{"compound": "bare Cu(111) surface", "system": "reaction MoO2(acac)2 → MoO(acac)2* + O* (MoO2(acac)2 = bis(acetylacetonato)dioxomolybdenum), 1.48 nm² supercell", "method": "r²SCAN+rVV10", "Bader charge of the reacting Mo atom at the transition state [e]": 2.11, "Bader charge of the reacting O atom at the transition state [e]": -1.03}
{"compound": "amorphous HfO₂ surface bearing 6.7 OH groups per nm²", "system": "tetrakis(dimethylamido)hafnium adsorbed on a full inhibitor layer of FC6H4NH2 (bound by FC6H4NH2 + OH* → C6H5NF* + H2O; 3.3 per nm²), 1.19 nm² supercell", "method": "rev-vdW-DF2//r²SCAN+rVV10", "remark": "not checked against measurements; one patch of a glass that a learned potential made", "molecular adsorption energy (negative if bound) [eV]": -0.74}